Computed values

GaN with an a-Hf₀.₈La₀.₂O₁.₉ overlayer was studied in r2SCAN (remark: a learned potential made the glass), where its density ρ of the insulating film equals 8.178 g/cm3 and its electronic dielectric constant of the gate insulator equals 4.008.
Within r2SCAN, a crystalline Ta₃ZrC₄ electrode on a-HfO₂, with 2 O/nm² at the interface (remark: a learned potential made the glass) is found to have a work function of the separated electrode of 5.489 eV and a work of separation with slabs frozen at the interface geometry of 3.688 J/m^2.
Within r2SCAN, interfacial Bi occupying the Si site in the C54-TiSi₂(010)/Si(001) contact (at a coverage of 1.35 × 10¹⁴ atoms cm⁻²) (remark: an idealized interface; this method failed its lab check) is found to have an electron Schottky barrier height of 0.18 eV and a p-type Schottky barrier height of 0.60 eV.
the GeO₂(110) [P4₂/mnm]/InAs(110) [F4̄3m] interface was studied in r²SCAN+rVV10 with HSE06 band edges, where its barrier height for holes going from GeO₂ to InAs equals -2.78 eV and its barrier height for electrons going from InAs to GeO₂ equals 0.68 eV.